[r2SCAN meta-GGA] Co₂₀Al₃B₆ (cobalt aluminum boride) (#225), substitutional bromine impurity at the boron site (Br(B)), on 1 of 6 sublattice sites: length of lattice vector a = 10.58 Å, mean distance between the dopant and its 8 nearest neighbours = 2.248 Å, relative change in volume per atom = 5.335 %
[DFT (PBEsol)] Ge₂STe (#160), neutral germanium interstitial (Geᵢ), simulation box of 28 atoms: max. displacement of host atoms = 0.863 Å
[DFT-LDA] Y₅Bi₄Se (yttrium bismuth selenide) (#87) (remark: doubtful: it includes the strain energy of another functional's geometry): E_f = -1.18 eV per atom
[DFT (PBEsol)] LiRhSe2 (P-3m1), neutral Ar interstitial, 36-atom cell, from the pure elements: formation energy E_f = 4.35 eV
[r2SCAN meta-GGA] Ge₃Si₅Sn₈ (#6): length of lattice vector a = 8.584 Å, cell parameter along the b axis = 4.244 Å, unit-cell edge length c = 12.82 Å
[DFT (PBEsol)] (101̄0)-oriented intermetallic Ni₂CuIn₂ surface (#164), 7.1 Å thick layer: E_surf = 1.66 J/m^2
[DFT (PBEsol)] Pb₂CdSe₃ (lead cadmium selenide) (#164), (101̄0) slab, 14.6 Å thick layer: electron affinity χ = 4.00 eV
[HISS] Fe3N2 (Pnma), (100) surface, 5.7 Å film (remark: doubtful): work function = 3.56 eV
[r2SCAN meta-GGA] Ga3PAs2, (010) film, about 10 Å thick ({10-10} on the underlying hexagonal axes): electron affinity χ = 3.79 eV
[DFT (PBEsol)] Zr2MoFe3 (R-3m), Ti substituting for Zr, 1 in 12 (remark: doubtful: it relaxed to a cell whose proportions differ from the given one's by over 8%): energy of substitution = 0.11 eV
[r2SCAN meta-GGA] intermetallic Hf₂ScRu₄In (#10): D(E) averaged from about 0.4 eV below to about 0.4 eV above EF = 0.576 states/eV per atom, ΔH_mix relative to Hf₃Ru₄In (R3̄m) and Sc₃Ru₄In (R3̄m) = -15.01 meV/atom
[r2SCAN meta-GGA] SrOs₂O₆ (strontium osmium oxide) (#162), (101̄1) slab, 6.8 Å thick layer: E_surf = 0.72 J/m^2